We ran r²SCAN+D3(BJ) on orthorhombic Sr2CeO4 in Pbam, no. 55 (remark: doubtful: it includes the strain energy of another functional's geometry) and found that its ΔE_f is -3.38 eV/atom.

We ran r2SCAN meta-GGA on a tetragonal Ti2TaNbC4(110) slab in P4mm, no. 99 (film thickness 4.4 Å) and found that its work function φ is 3.43 eV.

We ran r2SCAN meta-GGA on the neutral Te self-interstitial in rhombohedral Hg2Zn5Te7 in R3m, no. 160 (supercell size: 42 atoms, reference: pure elements) and found that its energy of formation is 2.16 eV.

When a tetragonal InSn(110) slab in I41/amd, no. 141 (film thickness 5.1 Å) is calculated with r2SCAN meta-GGA, the mean nearest-neighbour distance is 3.206 Å, the slab thickness between the outermost nuclei is 3.679 Å and the shortest interatomic distance is 3.149 Å.